crystal, space group, case, method, remark, result
TiC, Fm-3m, "Sc migration by the vacancy mechanism, on Ti's site, paired with a vacancy of Ti", DFT-r2SCAN, -, q_Bader(Sc) at the transition state 1.70 e; magnetic moment of Sc at the transition state 0 μB; relaxation volume ΔV_rel at the transition state 10.2 Å³; closest Sc-C contact in the saddle-point configuration 2.21 Å
cubic Sc2O3, "Ia-3, cubic", "V_O-F_O associate, charge +1, atom: Sc with 4 O at 2.03 to 2.15 Å and 1 F at 2.27 Å, 2.0 Å from the defect", DFT-r2SCAN, leaves out electrons in basins with no nucleus, ground-state partial charge on scandium from Bader analysis 1.79 e; shift in the QTAIM atomic charge of Sc from its value in the defect-free crystal -0.28 e